First-principles data

We ran ωB97X-D3(BJ) on gaseous RhCl3⁺ (quartet, cation of: rhodium trichloride) (remark: a ground state's spin is unsure) and found that its shortest centre–ligand Rh–Cl bond distance is 2.094 angstrom, its longest centre–ligand distance r_max(Rh–Cl) is 2.127 angstrom, its smallest ∠(Cl–Rh–Cl) is 105 degrees and its maximum Cl–Rh–Cl valence angle is 150 degrees.